First-principles data

hanawaltite (Hg₇O₃Cl₂) by HSE06 (remark: without LO-TO splitting) -> top optical phonon 576 cm-1
LaScO₃ in P3m1, no. 156 by SevenNet-0 (machine-learned potential) (remark: without LO-TO splitting) -> top optical phonon 589 cm-1
Sc2Rh4GaAl in P4/mmm by HSE06 (remark: without LO-TO splitting) -> top optical phonon 374 cm-1
Ru₂Co₂Ni in I4mm, no. 107 by PBEsol (remark: without LO-TO splitting) -> top optical phonon 247 cm-1